DFT results

Formula & Space group & Case & Method & Remark & Surface energy [J/m2] \\
\hline
(111)-oriented Hf2O2SeS surface & P2_1 & - & DFT (r2SCAN) & - & 0.78 \\
Ba24HgHf5O34(O2) & P1 & (011) face & DFT (r2SCAN) & may be polar & 0.79 \\
(20-21)-oriented TbNiIn surface & P-62m & spin-unpolarized & DFT (r2SCAN) & - & 1.25 \\
Y7CdGa16 & Amm2 & (211) surface & DFT (r2SCAN) & - & 1.19 \\
Ba2SrMgTa2O9 & P63/mmc & (10-10) surface & DFT (r2SCAN) & - & 1.16 \\
Pb2ThHfS6 & P21/c & (010) surface & DFT (r2SCAN) & - & 0.55 \\
(0001)-oriented Tl5Ir3O14 surface & R-3m & - & DFT (r2SCAN) & - & 1.12 \\
In3AlN4 & I-42m & (111) surface & r2SCAN+rVV10 & may be polar & 2.35 \\